1. 1T-TiS2 in P-3m1, interstitial Mg: a hydrogen-like model (on r²SCAN+rVV10's band mass) (remark: a hydrogen-like estimate) donor CTL below the CB minimum 0.00 eV, distance of the deepest charge transition level from the closer band edge 0.01 eV
2. InAsSe$_3$ in Cmc2$_1$, No. 36, chlorine interstitial: r²SCAN+rVV10, against HSE06's band edges donor CTL below the CB minimum 0.45 eV, acceptor CTL w.r.t. VBM 0.77 eV, distance of the deepest charge transition level from the closer band edge 0.45 eV
3. ZnAl2GeN4 in I-42m, interstitial Li: a hydrogen-like model (on r²SCAN's band mass) (remark: a hydrogen-like estimate) donor CTL below the CB minimum 0.05 eV, distance of the deepest charge transition level from the closer band edge 0.05 eV
4. ScBi$_3$S$_6$ in R-3, No. 148, calcium-on-bismuth substitution: r²SCAN, against HSE06's band edges donor CTL below the CB minimum 1.78 eV, acceptor CTL w.r.t. VBM 0.66 eV, distance of the deepest charge transition level from the closer band edge 0.66 eV